DFT-PBEsol predicts that zinc-blende ZnS (1 1 0) (F-43m, no. 216) (11.4 Å thick film) has a surface energy of 0.5 J/m2.

DFT (LDA) gives Ga3AlB2AsSb5 (Cm, no. 8) an energy of mixing from Ga3Al3AsSb5 and Ga3B3AsSb5 in the P1 structure of 34.35 meV/atom.

rVV10 predicts that a two-dimensional structure of ordered GaTe0.5Se0.5 (R3m, no. 160) (1 monolayer) has a cleavage energy of 0.3 J/m2.

r²SCAN+D3(BJ) predicts that ordered SrSe0.25S0.75 (Pm-3m, no. 221) has a hole mass (harmonic mean over directions) of 0.519 m_e, a shear modulus (Hill average) of 34.99 GPa, a Young's modulus (Hill average) of 85.86 GPa, a highest zone-centre vibration of the computed cell of 211.6 cm⁻¹, an energy of mixing from SrSe and SrS in the Fm-3m structure of 11.07 meV/atom and a Poisson's ratio (Hill average) of 0.227.

DFT-r2SCAN gives HfWO4 (P2_1, no. 4) (remark: doubtful: it includes the strain energy of another functional's geometry) an energy of formation of -2.8 eV/atom.

DFT-PBEsol gives ScYO3 (Cm) a volume of 13 Å³/atom.

DFT-r2SCAN predicts that a neutral Va_Ge center (site 2 of 3) in ordered Sn0.2Si0.3Ge0.5 (Cm, no. 8) (30-atom supercell, referenced to the pure elements) has a defect formation energy of 2.4 eV.

vdW-DF-cx gives a two-dimensional structure of InTaS2Se2 (Pm, no. 6) (2 ML) (remark: doubtful) an ionization energy of 5.8 eV.

r²SCAN+rVV10 predicts that PbSnI6 (R3, no. 146) has a computed smallest direct gap of 1.019 eV.

PBEsol+D3 predicts that a neutral Ge-on-Si antisite in SiGeO4 (Cmmm) (24-atom cell) has a computed widest gap near the Fermi level of 2.340 eV and a computed gap between filled and empty levels of 2.340 eV.

DFT-PBEsol gives a P_N center in zinc-blende gallium mononitride (F-43m, no. 216) (1 out of 16) a lattice constant a of 4.555 Å, a mean distance from the doped site to its 4 nearest neighbours of 2.215 Å and a change in volume per atom of 3.930 %.

WC predicts that B2 AgSc (1 1 0) (Pm-3m, no. 221) (7.2 Å thick film) has a work function of 3.1 eV.

DFT-PBE predicts that rock-salt zirconium(III) nitride (1 1 0) (Fm-3m, no. 225) (6.4 Å thick film) has a density of states within about 0.2 eV of the Fermi level of 0.455 states/eV per atom.

MACE-MPA-0 (machine-learned potential) predicts that Fe2GeSi (Pmn21) has a volume of 13 Å³/atom.

DFT-r2SCAN gives Sr6Si4Sb7Se (P1, no. 1) (small pair separation) (remark: doubtful: the reference from which the result counts may be unsound) an interaction energy of the pair (negative for attraction) of 0.728 eV.

DFT-PBE gives a film with its surfaces parallel to the (001) planes of MgCuAl2 (thickness: approx. 7 Å) a density of states within about 0.2 eV of the Fermi level of 0.474 states/eV per atom.

DFT (LDA) gives a Ga_Si center in 3R-calcium disilicide (1-in-32 doping, with -1.2% equibiaxial strain parallel to (0001)) a density of states within about 0.4 eV of the Fermi level of 0.211 states/eV per atom.

PET-OMAD-S+D3(BJ) (machine-learned potential) gives Y2Al5InN8 (R-3m, no. 166) (remark: doubtful: the cell and its end members may not have kept one structure) an energy of mixing from YIn3N4 and YAl3N4 in the R-3m structure of 34.30 meV/atom.

r²SCAN+rVV10 gives GeSi5N8 (Pm) a computed widest gap near the Fermi level of 4.624 eV and a computed gap between filled and empty levels of 4.624 eV.

DFT-PBEsol gives Al3Sb2P (Cmc2_1, no. 36) a volume of 26 Å³/atom.

DFT-PBEsol predicts that a Si_P center (next to 3 Al and 1 Ga) in ordered Ga0.5Al0.5P (P3m1, no. 156) (1 out of 18) has a lattice constant a of 3.854 Å, a lattice constant c of 6.350 Å, a mean distance from the doped site to its 4 nearest neighbours of 2.393 Å and a change in volume per atom of 0.603 %.

DFT-r2SCAN gives a neutral Va_Te center in PbSnSTe (R3m, no. 160) (28-atom host supercell) (remark: doubtful) a net spin moment of the cell of 0.190 μB and a largest spin moment on one atom of 0.008 μB.

MACE-MPA-0 (machine-learned potential) gives a neutral Va_Hf center in Hf3As2S3 (P-62m, no. 189) (24-atom supercell, referenced to the pure elements) a defect formation energy of 4.2 eV.

mBJ gives YScAl3N5 (Imm2, no. 44) a computed band gap of 2.0 eV.